Simulation summary

With PBEsol, we obtain for Ti2Sb2TeSe [Imm2] a V/N of 21 Å³/atom.

Calculations on a neutral Ge vacancy (next to 4 Ni and 4 Pt) in Pt3Ni3Ge4 [Amm2] (30-site supercell) with TM yield an electronic density of states near the Fermi level (within about 0.4 eV) of 0.452 states/eV per atom.

With r2SCAN+D3(BJ), we obtain for In6AsP5 [P31m] (remark: doubtful: it includes the strain energy of another functional's geometry) an enthalpy of formation of -0.4 eV atom⁻¹.

Calculations on a CaMg2AsSb(11-20) slab [P3m1] (6.7 Å slab) with PBEsol yield a calculated smallest valence-to-conduction band gap at the same k-point of 0.853 eV.

Calculations on Ba2BiSb3 [C2/m] with PBEsol yield a V/N of 33 Å³/atom.

With LDA, we obtain for a MoCr(110) slab [Pm-3m] (10.5 Å slab) an E_vac − EF of 4.9 eV.

With r2SCAN, we obtain for an Ir6CoGa5(001) slab [Immm] (6.4 Å slab) (remark: doubtful: it includes the strain energy of another functional's geometry) a γ_surf of 1.6 J/m2.

Calculations on Mg2Zn4S3Se3 [Cm] with HSE06 yield a calculated widest gap in the density of states around EF of 2.863 eV and a calculated energy gap between occupied and unoccupied states of 2.863 eV.